At the r²SCAN+rVV10 level, Ba₃ScP₃ [P2₁/c] shows a mean Bader basin volume (Ba) of 30.1 Å³, a mean Bader basin volume (Sc) of 12.0 Å³ and a mean Bader basin volume (P) of 42.2 Å³. According to r2SCAN, YSc₂Hf [C2/m] has a computed band gap of 0.00 eV. At the r2SCAN level, Sr₂CaGe₂ [P4/mbm] shows a plasma frequency of 1.91 eV, a rms Fermi velocity of 2.56 ×10⁵ m/s, a resistivity times mean free path of 39.4 ×10⁻¹⁶ Ω m², a lowest plasma frequency of 1.18 eV, a highest plasma frequency of 2.85 eV and a resistivity times mean free path along best axis of 19.7 ×10⁻¹⁶ Ω m². At the r²SCAN+rVV10 shifted to the HSE06 gap level, RbLiBe₂Cl₆ [R3̄] shows a refractive index at 589 nm (across c) of 1.63 and a refractive index at 589 nm (along c) of 1.56.